Calculated properties

We ran r2SCAN+rVV10 on Mo on the vanadium site (site 1 of 4) in V2O3F3 in P1 (1 out of 12) (remark: doubtful: it includes the strain energy of another functional's geometry) and found that its substitution energy is 1.48 eV.
We ran HSE06 hybrid DFT on ZrY2MgO6 in P21/c and found that its calculated widest gap near the Fermi level is 6.127 eV and its calculated gap between filled and empty levels is 6.127 eV.
We ran BLYP on Ag on the Sr site (next to 1 Br, 2 Cl and 3 P) in Sr4P2ClBr in P2/m (1 out of 16) and found that its net spin moment of the cell is 0.982 μB and its largest spin moment on one atom is 0.188 μB.
We ran HSE06 hybrid DFT on Cd2STe in Pmn21 and found that its calculated band gap is 1.20 eV.
When CoTaTe2 in P21/c is calculated with DFT-LDA (remark: doubtful: it includes the strain energy of another functional's geometry), the formation energy is -0.27 eV/atom.
We ran HSE06 hybrid DFT on Sc3PTe (010) in P21/m (7.8 Å slab) and found that its density of states within about 0.2 eV of the Fermi level is 0.540 states/eV per atom.
When Ni2HfB2 (100) in I4/mmm (10.2 Å slab) is calculated with DFT (PBEsol), the surface energy is 3.38 J/m2.
When Ni on the Cu site in InCuPtMg in F-43m (1 out of 8) is calculated with HSE06 hybrid DFT, the density of states within about 0.4 eV of the Fermi level is 0.272 states/eV per atom.
We ran r2SCAN+D3(BJ) on a neutral Se interstitial in SnSSe in P63mc (supercell size: 24 atoms, reference: pure elements) (remark: doubtful) and found that its formation energy is 1.98 eV.
When PdLaSi2 in Cmcm is calculated with r2SCAN meta-GGA, the density of states within about 0.4 eV of the Fermi level is 0.371 states/eV per atom.
When Bi2Ir (001) in C2/m (17.5 Å slab) is calculated with MGGAC, the density of states within about 0.2 eV of the Fermi level is 0.500 states/eV per atom.
When La on the U site in InCo2U2 in P4/mbm (1 out of 12) is calculated with r2SCAN meta-GGA, the substitution energy is -0.46 eV.
When a neutral Te interstitial in Mo2S3Te in P2/m (supercell size: 24 atoms, reference: pure elements) is calculated with DFT-LDA (remark: doubtful: it includes the strain energy of another functional's geometry), the formation energy is 1.69 eV.
When Ga on the C site in copper(I) tetracyanoborate in P-43m (1 out of 16) is calculated with r2SCAN meta-GGA, the lattice constant a is 5.438 Å, the mean distance from the doped site to its nearest neighbour is 1.739 Å and the change in volume per atom is 2.747 %.
When MgAl2Se4 in I-42m is calculated with PET-OMat-S+D3(BJ) (machine-learned potential), the elastic constant C44 is 20.61 GPa and the Poisson's ratio (Hill average) is 0.308.
When a film, in (010) orientation, of CdMgS2 (thickness ≈ 13 Å) is calculated with MS1, the ionization potential is 5.39 eV.
We ran HSE06 hybrid DFT on Cu5RuTi6 (010) in Cmm2 (13.1 Å slab) and found that its work function is 4.21 eV.
We ran EV93 on a neutral Bi-site vacancy (6-fold site) in Bi4Ba3Li4 in C2/m (supercell size: 33 atoms) and found that its density of states within about 0.4 eV of the Fermi level is 0.160 states/eV per atom.
When the (11-20) surface of Na4HgP2 in R-3m (7.5 Å film) is calculated with HSE06@PBE, the calculated band gap is 1.12 eV.
When W on the Pt site in fluorite-type Sn2Pt (1 out of 8) is calculated with PET-OMat-S (machine-learned potential), the substitution energy is 2.79 eV.
We ran r2SCAN meta-GGA on O substituting for N (next to 1 Al, 1 In and 4 Sc) in Sc5In2AlN8 in C222 (1 in 16) and found that its substitution energy is -2.32 eV.
When Zr2Cu2Ga3 in P21/m is calculated with HISS, the density of states within about 0.4 eV of the Fermi level is 0.240 states/eV per atom.
When a film, in (001) orientation, of Ni2Co6Fe (thickness ≈ 10 Å, indices referred to the ordered cell, Pt substituted for the outermost Co) is calculated with r2SCAN meta-GGA, the density of states within about 0.2 eV of the Fermi level is 0.894 states/eV per atom, the spin polarisation near the Fermi level is -61.20 % and the largest spin moment on one atom is 2.995 μB.
We ran rev-vdW-DF2 on an isolated sheet of Mg2SeI2 in R-3m (2-layer-thick film) and found that its ionization potential is 6.28 eV.